First-principles data

compound, space group, system, theory, electronic density of states near the Fermi level (within about 0.2 eV) [states/eV per atom]
NbIr3, Pm-3m, "(111) surface, 4.5 Å film", PW91, 1.209
tantalum disulphide, "R-3m, rhombohedral", "2D form, thickness of 4 layers", rev-vdW-DF2, 0.487